Y2PoSe2 (Immm) | r2SCAN+rVV10 shifted to the HSE06 gap | refractive index in the long-wavelength limit: 2.68 | ε_inf: 7.21 | refractive index n (λ = 589 nm): 3.12 | static electronic birefringence: 0.278 | birefringence at 589 nm: 0.533 | optical absorption edge at 1 μm⁻¹ (direct transitions only): 2.33 eV
BaYMn₂S₅ (P4/mmm, no. 123) | r2SCAN | 5p-projected electron count per Ba site in the occupied bands: 6.0 | occupied Ba 5p band centre relative to E_F: -13.44 eV | 4d-projected electron count per Y site in the occupied bands: 1.7 | 3d-projected electron count per Mn site in the occupied bands: 5.3 | occupied Mn 3d band centre relative to E_F: -3.24 eV | 3p-projected electron count per S site in the occupied bands: 5.0
VRh₄Zn₂Sn (P4/mmm, no. 123) | r2SCAN (remark: metallic, and in good metals electrons carry most of the heat) | Pugh's ductility index (B/G): 2.56 | longitudinal wave speed c_L: 5.41 km/s | v_t: 2.74 km/s | mean acoustic wave velocity: 3.07 km/s | T_Debye: 377 K | κ_ph,min: 1.0 W/(m·K)
Na₂MoReO₆ (P2₁/c, no. 14) | r2SCAN+U shifted to the HSE06 gap | refractive index in the long-wavelength limit: 4.55 | ε_inf: 20.7 | refractive index n (λ = 589 nm): 0.50 | static electronic birefringence: 0.750 | birefringence at 589 nm: 0.121 | optical absorption edge at 1 μm⁻¹ (direct transitions only): 0.64 eV